We ran RPBE on Mg<sub>Ni</sub> in nickel monoaluminide (Pm-3m) (remark: not checked against measurements) and found that its formation energy relative to that of Mg's most stable site (extreme Ni-rich limit, where a native defect costs no energy) is 2.12 eV, its formation energy relative to that of Mg's most stable site (extreme Al-rich limit, where a native defect costs no energy) is 0.31 eV and its formation energy relative to that of Mg's most stable site (chemical potentials midway between their two extremes) is 1.22 eV.
When Mg<sub>Al</sub> in zirconium trialuminide (I4/mmm) (the 4c Al site, D023 structure) is calculated with r²SCAN (remark: not checked against measurements), the formation energy relative to that of Mg's most stable site (extreme Al-rich limit, where a native defect costs no energy) is 1.33 eV, the formation energy relative to that of Mg's most stable site (extreme Zr-rich limit, where a native defect costs no energy) is 0.17 eV and the formation energy relative to that of Mg's most stable site (chemical potentials midway between their two extremes) is 0.17 eV.
We ran GGA-PBEsol on Mg<sub>Cu</sub> in AlCu (C2/m) (the 2a Cu site, cell with β = 125°) (remark: not checked against measurements) and found that its formation energy relative to that of Mg's most stable site (extreme Cu-rich limit, where a native defect costs no energy) is 1.31 eV, its formation energy relative to that of Mg's most stable site (extreme Al-rich limit, where a native defect costs no energy) is 0.38 eV and its formation energy relative to that of Mg's most stable site (chemical potentials midway between their two extremes) is 0.84 eV.